{"formula": "AuLiCl2", "sg": "P4/mmm", "xc": "PBEsol", "mean electron effective mass [electron masses]": 0.27}
{"formula": "BaTi2HfO6", "sg": "I-42m", "xc": "PBEsol", "formation energy [eV per atom]": -2.98}
{"formula": "Nb7MoN8", "sg": "Pmmm", "xc": "PBEsol", "volume [Å³ per atom]": 10.4}
{"formula": "WSeTe", "case": "2D form, in-plane ε_xx = ε_yy = +4.8%", "xc": "rev-vdW-DF2", "lowest optical phonon at the zone centre (negative if imaginary) [cm⁻¹]": 130.9}
{"formula": "Ni2Ti2GeSi3", "sg": "Pm", "xc": "LDA", "volume [Å³ per atom]": 13.2}
{"formula": "Tl6SiGeF14", "sg": "Cmmm", "case": "+2.4% biaxial strain in the (100) plane, other dimensions held", "xc": "PBEsol", "mean in-plane stress, positive in tension [GPa]": 1.721}
{"formula": "L12 Pd3Pt", "xc": "PET-OMat-S (machine-learned potential)", "bulk modulus [GPa]": 181}
{"formula": "AlGaN2", "sg": "P3m1", "case": "P3m1 ordering, 50% unlike pairs", "xc": "SCAN", "remark": "doubtful: it includes the strain energy of another functional's geometry", "energy relative to the P3m1 order with 17% unlike pairs [meV/atom]": -0.180}